Calculated properties

formula, space group, functional, result
NiPt6Al2, Fmmm, r2SCAN, mean Bader basin volume V_Bader of Ni 10.2 Å³; mean Bader basin volume V_Bader of Pt 18.2 Å³; mean Bader basin volume V_Bader of Al 4.4 Å³
strontium yttrium niobate, Fm-3m, r2SCAN, 4d orbital population per Y atom (occupied states) 1.3; mean energy of the filled yttrium 4d states measured from the valence band edge -2.52 eV; 4d orbital population per Nb atom (occupied states) 2.5; mean energy of the filled niobium 4d states measured from the valence band edge -3.51 eV; 2p orbital population per O atom (occupied states) 5.0; mean energy of the filled oxygen 2p states measured from the valence band edge -1.81 eV
K4Na2TeO6, P21/c, HSE06, calculated lowest direct bandgap 4.14 eV; calculated energy gap including spin-orbit interaction 4.15 eV; calculated minimum vertical band gap in the presence of SOC 4.15 eV
YNiP2, I-4m2, r2SCAN, absorptive part of the interband relative permittivity at 0.5 eV 6.6; absorptive part of the interband relative permittivity at 0.75 eV 26; absorptive part of the interband relative permittivity at 1 eV 23; absorptive part of the interband relative permittivity at 1.25 eV 12; absorptive part of the interband relative permittivity at 1.5 eV 12; absorptive part of the interband relative permittivity at 2 eV 16